DFT results

1. bare Ag(111) surface, ordered monolayer of C6H6O (R-OH → RO* + ½ H2, R = phenyl): BEEF-vdW on rev-vdW-DF2 geometries (remark: not checked against measurements; a small difference, which magnifies errors) differential reaction energy per molecule from 3.47 to 3.97 molecules/nm² (negative = favorable) -0.9 eV, differential reaction energy per molecule from 3.97 to 4.63 molecules/nm² (negative = favorable) -0.4 eV
2. bare (110) surface of RuAl, ordered monolayer of the phosphonic acid C8H19O3P (R-PO(OH)2 → RPO3H* + ½ H2, R = octyl): optB88-vdW on rev-vdW-DF2 geometries (remark: not checked against measurements; r2SCAN+rVV10's magnetism here may be an artefact; a small difference, which magnifies errors) differential reaction energy per molecule from 3.19 to 3.99 molecules/nm² (negative = favorable) -2.8 eV
3. 4H-SiC(0001) slab whose top Si atoms each carry one OH, ordered monolayer of the aminosilane C15H35NSi (O-H* + R-SiMe2(NMe2) → O-SiMe2R* + HNMe2, R = undecyl): BEEF-vdW on rev-vdW-DF2 geometries (remark: not checked against measurements; on the hexagonally stacked one of this polytype's two terraces; a small difference, which magnifies errors) differential reaction energy per molecule from 2.04 to 2.44 molecules/nm² (negative = favorable) 1.0 eV
4. bare (110) surface of NiAl, ordered monolayer of the sulfonic acid C4H10O3S (R-SO3H → RSO3* + ½ H2, R = butyl): r²SCAN+rVV10 on rev-vdW-DF2 geometries (remark: not checked against measurements; a small difference, which magnifies errors) differential reaction energy per molecule from 3.46 to 4.33 molecules/nm² (negative = favorable) -1.9 eV
5. bare Pt(111), ordered monolayer of the phosphonic acid C6H6F9O3P (R-PO(OH)2 → RPO3H* + ½ H2, R = 1H,1H,2H,2H-perfluorohexyl): rev-vdW-DF2 (remark: not checked against measurements; a small difference, which magnifies errors) differential reaction energy per molecule from 2.50 to 3.00 molecules/nm² (negative = favorable) -1.2 eV, differential reaction energy per molecule from 3.00 to 3.75 molecules/nm² (negative = favorable) -1.2 eV
6. uncoated rutile-phase TiO2(110), ordered monolayer of the carboxylic acid C11H5F17O2 (R-COOH → RCOO* + H*, R = 1H,1H,2H,2H-perfluorodecyl, H* on a surface anion): optB88-vdW on rev-vdW-DF2 geometries (remark: not checked against measurements; sensitive to the slab's thickness; a small difference, which magnifies errors) differential reaction energy per molecule from 2.09 to 2.61 molecules/nm² (negative = favorable) -3.1 eV
7. hydrogen-terminated silicon (111) surface with a single hydrogen atom on every outermost silicon atom, ordered monolayer of the alkene C9H10 (Si-H* + R-CH=CH2 → Si-CH2CH2R*, R = benzyl): r²SCAN+rVV10 on rev-vdW-DF2 geometries (remark: not checked against measurements; a small difference, which magnifies errors) differential reaction energy per molecule from 3.13 to 3.91 molecules/nm² (negative = favorable) -2.0 eV, differential reaction energy per molecule from 3.91 to 5.21 molecules/nm² (negative = favorable) -0.3 eV
8. bare tetragonal SrTiO3(001), TiO2-ended, ordered monolayer of the phosphonic acid C8H19O3P (R-PO(OH)2 → RPO3H* + H*, R = octyl, H* on a surface anion): rev-vdW-DF2 (remark: not checked against measurements; a small difference, which magnifies errors; at one density or more, a proton has passed between the heads, so the equation gives their average form) differential reaction energy per molecule from 3.30 to 4.95 molecules/nm² (negative = favorable) -1.8 eV
9. bare Rh(111) surface, ordered monolayer of the phosphonic acid C18H39O3P (R-PO(OH)2 → RPO3* + H2, R = octadecyl): BEEF-vdW on rev-vdW-DF2 geometries (remark: not checked against measurements; a small difference, which magnifies errors) differential reaction energy per molecule from 3.22 to 4.02 molecules/nm² (negative = favorable) -1.9 eV, differential reaction energy per molecule from 4.02 to 4.60 molecules/nm² (negative = favorable) 1.4 eV
10. bare Mo(110) surface, ordered monolayer of the thiol C6HF5S (R-SH → RS* + ½ H2, R = pentafluorophenyl): r²SCAN+rVV10 on rev-vdW-DF2 geometries (remark: not checked against measurements; a small difference, which magnifies errors; at one density or more, a packing with broken molecules is lower, so the layer may not last) differential reaction energy per molecule from 2.86 to 3.58 molecules/nm² (negative = favorable) -3.4 eV
11. bare Ti(0001) surface, ordered monolayer of the amine C18H39N (R-NH2 → RNH2*, R = octadecyl): r²SCAN+rVV10 on rev-vdW-DF2 geometries (remark: not checked against measurements; r2SCAN+rVV10's magnetism here may be an artefact; a small difference, which magnifies errors; at one density or more, without spin, though the layer may be magnetic) differential reaction energy per molecule from 3.85 to 4.49 molecules/nm² (negative = favorable) -2.3 eV, differential reaction energy per molecule from 4.49 to 5.39 molecules/nm² (negative = favorable) -1.8 eV
12. pristine (0001) surface of hexagonal La2O3, ordered monolayer of the amine C8H19N (R-NH2 → RNH2*, R = octyl): rev-vdW-DF2 (remark: not checked against measurements; a small difference, which magnifies errors) differential reaction energy per molecule from 2.99 to 3.74 molecules/nm² (negative = favorable) -1.4 eV, differential reaction energy per molecule from 3.74 to 4.99 molecules/nm² (negative = favorable) -0.2 eV
13. bare CoSi2(111), ending in a Si-Co-Si trilayer, ordered monolayer of the carboxylic acid C19H38O2 (R-COOH → RCOO* + ½ H2, R = octadecyl): r²SCAN+rVV10 on rev-vdW-DF2 geometries (remark: not checked against measurements; a small difference, which magnifies errors) differential reaction energy per molecule from 3.28 to 4.10 molecules/nm² (negative = favorable) -4.1 eV, differential reaction energy per molecule from 4.10 to 5.47 molecules/nm² (negative = favorable) 2.1 eV
14. bare (10-10) surface of GaN, ordered monolayer of the carboxylic acid C7H5F9O2 (R-COOH → RCOO* + H*, R = 1H,1H,2H,2H-perfluorohexyl, H* on a surface anion): optB88-vdW on rev-vdW-DF2 geometries (remark: not checked against measurements; a small difference, which magnifies errors) differential reaction energy per molecule from 2.03 to 2.43 molecules/nm² (negative = favorable) -3.6 eV, differential reaction energy per molecule from 2.43 to 3.04 molecules/nm² (negative = favorable) -4.7 eV
15. bare Al(111) surface, ordered monolayer of the thiol C6H5F9S (R-SH → RS* + ½ H2, R = 1H,1H,2H,2H-perfluorohexyl): BEEF-vdW on rev-vdW-DF2 geometries (remark: not checked against measurements; a thicker slab binds a little more weakly; a small difference, which magnifies errors) differential reaction energy per molecule from 2.42 to 2.90 molecules/nm² (negative = favorable) -1.5 eV, differential reaction energy per molecule from 2.90 to 3.63 molecules/nm² (negative = favorable) -1.9 eV
16. uncoated rutile-phase SnO2(110), ordered monolayer of the thiol C6H6S (R-SH → RS* + H*, R = phenyl, H* on a surface anion): optB88-vdW on rev-vdW-DF2 geometries (remark: not checked against measurements; sensitive to the slab's thickness; a small difference, which magnifies errors) differential reaction energy per molecule from 2.33 to 3.11 molecules/nm² (negative = favorable) -1.4 eV, differential reaction energy per molecule from 3.11 to 4.66 molecules/nm² (negative = favorable) -0.7 eV
17. bare Pd(111) surface, ordered monolayer of the phosphonic acid C12H27O3P (R-PO(OH)2 → RPO3H* + ½ H2, R = dodecyl): optB88-vdW on rev-vdW-DF2 geometries (remark: not checked against measurements; r2SCAN+rVV10's magnetism here may be an artefact; a small difference, which magnifies errors; at one density or more, without spin, though the layer may be magnetic) differential reaction energy per molecule from 3.81 to 4.36 molecules/nm² (negative = favorable) -1.6 eV, differential reaction energy per molecule from 4.36 to 5.09 molecules/nm² (negative = favorable) -1.6 eV